{"compound": "RuFe3Y2Ge4", "space_group": "C222", "method": "PBEsol+DMFT", "calculated electronic band gap [eV]": 0.00}
{"compound": "Ti4InPbN2", "space_group": "P-6m2", "method": "PBEsol", "calculated electronic band gap [eV]": 0.00}
{"compound": "Tl3Pd2Y", "space_group": "P6/mmm", "method": "HSE06", "calculated electronic band gap [eV]": 0.00}
{"compound": "GaAl4N2Sb3", "space_group": "R3m", "method": "mBEEF", "calculated electronic band gap [eV]": 0.00}
{"compound": "Ti4C3O", "space_group": "Cmmm", "method": "HSE12s", "calculated electronic band gap [eV]": 0.00}
{"compound": "Co5Y2P2", "space_group": "P4/mmm", "system": "ε_biax = -1.5% in the (001) plane", "method": "r2SCAN", "calculated electronic band gap [eV]": 0.00}
{"compound": "WMo2V8Hf", "space_group": "P3m1", "system": "pressure: 5 GPa", "method": "optPBE-vdW", "calculated electronic band gap [eV]": 0.00}
{"compound": "BiCd4Ag4", "space_group": "I4/mmm", "method": "HSE12s", "calculated electronic band gap [eV]": 0.00}